DFT results

PBEsol run on Ti₅C₄O in Immm, #71 finished: bulk elastic modulus = 259 GPa
HSE06 run on MgCdTe2 in R3m, Ag substituting for Mg (site 1 of 2), 1 in 8 (remark: doubtful: it includes the strain energy of another functional's geometry) finished: substitutional energy = 2.74 eV
MS0 run on Ge₄Si₁₁C in Cm, #8, neutral interstitial H atom, vs. pure elements, 32 atoms/cell (remark: doubtful: it includes the strain energy of another functional's geometry) finished: defect formation enthalpy ΔHf = -0.40 eV
vdW-DF3-opt2 run on Hf2Pd9Sn in P4/mmm finished: DOS near EF (about ±0.4 eV) = 0.165 states/eV per atom
BLYP run on baddeleyite TiO₂, Cu dopant on a Ti site, substitution level 1/8 finished: calculated largest eigenvalue gap in the neighborhood of the Fermi level = 1.724 eV, calculated E_LUMO − E_HOMO = 0.250 eV; vs lab value: undoped TiO2 (anatase, I41/amd): band gap 3.2 eV (bulk)
r2SCAN run on Hf₆CoPd₂ in Amm2, #38, (010) face, slab thickness = 20.6 Å finished: DOS near EF (about ±0.2 eV) = 0.932 states/eV per atom
r2SCAN-L run on MoB in C2/c, #15, Ru dopant on a Mo site, substitution level 1/14 (remark: doubtful: it includes the strain energy of another functional's geometry) finished: substitutional energy = 0.88 eV
HSE06 run on HfTiInN in P3̄m1, #164, Zr dopant on a Ti site, substitution level 1/8 finished: substitutional energy = 0.06 eV
PBEsol run on MnP-type PdSi in Pnma, Mg substituting for Pd, 1 in 16 finished: substitutional energy = 1.90 eV
PBEsol run on CaNi₄AsP₂ in P4/mmm, #123, Se dopant on a P site, substitution level 1/8 finished: DOS near EF (about ±0.4 eV) = 0.608 states/eV per atom
LDA run on TaH2 in Fm-3m, (111) surface, 10.4 Å film finished: DOS near EF (about ±0.2 eV) = 0.443 states/eV per atom
PBEsol run on BaMg₂FeH₈ in P3̄m1, #164, (101̄0) face, slab thickness = 11.7 Å finished: surface formation energy = 0.53 J m-2
SCAN run on GaAl₂N₃ in P31m, #157, (101̄0) face, slab thickness = 14.1 Å finished: ionization potential (IP) = 6.07 eV
r2SCAN run on Y₈Bi₂TeS₅ in Immm, #71 finished: calculated band-gap energy = 0.00 eV
HSE06 run on SiP₂, ultrathin sheet finished: electron affinity (EA) = 3.95 eV
PBEsol run on Ge7C in R3m, neutral C vacancy, under -1.6% of biaxial strain in the (111) plane, 32-atom cell finished: DOS near EF (about ±0.4 eV) = 0.302 states/eV per atom
r2SCAN+rVV10 run on D03 Fe₃Ga, Hg dopant on a Ga site, substitution level 1/8 finished: substitutional energy = 1.84 eV
PBEsol run on Mg₃ZnCd₂S₄Se₂ in P1, #1 finished: formation energy = -1.00 eV atom⁻¹
r2SCAN run on SrMg₃Cu₈ in P3m1, #156, Cd dopant on a Mg site (next to 12 Cu and 4 Mg), substitution level 1/9 finished: substitutional energy = 0.29 eV
r2SCAN run on Mn₄CrO₈ in C2/m, #12, Zn dopant on a Mn site (site 2 of 3), substitution level 1/8 (remark: not the ground state; doubtful) finished: DOS spin polarization near EF = 14.72 %
HSE06 run on MnCo4Pd in P2/m, (110) surface, 6.6 Å film (remark: doubtful: it includes the strain energy of another functional's geometry) finished: surface formation energy = 1.52 J m-2
HSE06 run on FePd₂Ni₅ in I4/mmm, #139, (100) face, slab thickness = 3.6 Å (remark: doubtful: it includes the strain energy of another functional's geometry) finished: surface formation energy = 1.57 J m-2
HSE06 run on Cu₂SiSe₄ in I4̄2m, #121, Br dopant on a Se site, substitution level 1/20 finished: DOS near EF (about ±0.4 eV) = 0.571 states/eV per atom
PET-OMat-S (machine-learned potential) run on NiPtSi₂ in Pmn2₁, #31 finished: bulk elastic modulus = 169 GPa